First-principles data

[DFT (r2SCAN)] Ir₂CeB₂C (No. 139): interband part of Im ε(ω) at a photon energy of 3 eV = 14, interband part of Im ε(ω) at a photon energy of 5 eV = 9.3
[DFT (r2SCAN)] AlPtMg (No. 62): ε_1 at 633 nm = -16, dielectric loss factor ε″ at 633 nm wavelength = 14
[r2SCAN+U] VSnMgF₆ (No. 163): Curie point = 0.48 K, mean-field critical temperature = 0.59 K, T_CW = 0.59 K, magnon band width = 0.19 meV, quadratic spin-wave dispersion coefficient = 1.0 meV Å², exchange stiffness constant = 0.01 pJ/m
[DFT (r2SCAN)] NaAg2AcF8 (I422): fluorine 2p occupation number per atom = 5.6, barycentre of the filled part of the F 2p band referenced to the valence band edge E_v = -2.89 eV
[DFT (r2SCAN)] RhCo₂YB₂ (No. 65): average spin moment m_s per Co site including the moments it induces = 0.47 μ_B
[DFT (r2SCAN)] CuPd₄Fe (No. 65): mean atoms-in-molecules (AIM) basin volume for Fe = 10.3 Å^3, mean atoms-in-molecules (AIM) basin volume for Pd = 15.7 Å^3, mean atoms-in-molecules (AIM) basin volume for Cu = 10.9 Å^3
[DFT (r2SCAN)] Al₃AgSc₄ (No. 47): interband part of Im ε(ω) at a photon energy of 3 eV = 11, interband part of Im ε(ω) at a photon energy of 5 eV = 6.6
[DFT (r2SCAN)] PdRhHf₂ (No. 12): density of electronic states at ε_F = 0.64 per eV per atom